Q: What does r2SCAN meta-GGA give for Sr$_{5}$Ge$_{3}$ (space group I4/mcm, No. 140)?
A: The shear modulus G is 22.8 GPa, the Young's modulus is 55.5 GPa, the transverse contraction ratio is 0.22, the ρ is 4.14 g/cc, the bulk modulus (K) is 32.3 GPa and the universal anisotropy index (5G_V/G$_{R}$ + K$_{V}$/K$_{R}$ − 6) is 0.29.